First-principles data

formula & space group & system & theory & remark & result \\
\hline
Mg7YZn5 & Cm & - & rev-vdW-DF2 & - & average DOS within approximately ±0.4 eV of the Fermi level 0.312 states/eV per atom \\
Mg3RhAg2 & P4/mmm & Mn substituting for Mg (13-fold site), 1 in 12 & r2SCAN+rVV10 & - & average DOS within approximately ±0.4 eV of the Fermi level 0.297 states/eV per atom; spin polarization near the Fermi level 1.53 %; net μ_spin per cell 4.253 Bohr magnetons; maximum local spin moment 4.122 Bohr magnetons \\
calcium nickel nitride & P4_2/mmc & Co dopant on a Ni site (CoNi), 1 in every 8 substituted & DFT-r2SCAN & - & average DOS within approximately ±0.4 eV of the Fermi level 0.438 states/eV per atom; spin polarization near the Fermi level 7.57 %; maximum local spin moment 1.200 Bohr magnetons \\
Al2PZr6 & P-62m & (10-10) facet, t_film = 19.5 Å & DFT-PBEsol & - & vacuum work function 3.81 eV \\
GeSc4Te4 & C2/m & (110) facet, t_film = 7.6 Å & DFT (LDA) & - & EA 4.31 eV \\
Ga5HfMn2 & C2/m & Ta dopant on a Hf site (TaHf), 1 in every 4 substituted & DFT-PBEsol & doubtful: it relaxed to a cell whose proportions differ from the given one's by over 8% & average DOS within approximately ±0.4 eV of the Fermi level 0.422 states/eV per atom; spin polarization near the Fermi level -14.37 %; net μ_spin per cell 18.12 Bohr magnetons; maximum local spin moment 2.323 Bohr magnetons \\
epsilon-tantalum nitride & P-62m & Na dopant on a Ta site (NaTa) (6-fold site), 1 in every 18 substituted & PET-OMat-S (machine-learned potential) & - & ΔE_sub 2.50 eV \\
BiIn3Se6 & P2_1/m & (010) facet, t_film = 6.2 Å & DFT-r2SCAN & - & EA 4.71 eV \\
PdNi2Sn & P4/mmm & Cd substituting for Pd, 1 in 8 & PET-OMAD-S (machine-learned potential) & - & ΔE_sub 1.15 eV \\
C3HfNbW & P3m1 & - & rev-vdW-DF2 & - & average DOS within approximately ±0.4 eV of the Fermi level 0.350 states/eV per atom \\
BCaPdPt3 & P6/mmm & Au dopant on a Pd site (AuPd), 1 in every 6 substituted & TM & - & average DOS within approximately ±0.4 eV of the Fermi level 0.427 states/eV per atom \\
Ga3Al5P2As6 & R3m & In substituting for Al (site 4 of 5), 1 in 15 & WC & doubtful: it includes the strain energy of another functional's geometry & ΔE_sub 0.69 eV \\
Al6CoGa2 & Immm & (001) facet, t_film = 18.7 Å & TM & - & calculated band-gap energy 0.00 eV \\
La6Ir2CoAu & R3 & Ag substituting for Ir (next to 1 Au and 6 La), 1 in 6 & DFT-HSE06 & - & ΔE_sub 1.58 eV \\
CrPd14Te & P4/mmm & neutral Pd vacancy (site 5 of 5), 32-atom cell, from the pure elements & DFT-HSE06 & doubtful: it includes the strain energy of another functional's geometry & formation enthalpy 0.87 eV \\
Pb4Si4Ge5C3 & Imm2 & - & vdW-DF2 & doubtful: it relaxed to a cell whose proportions differ from the given one's by over 8% & E_form 0.48 eV/atom \\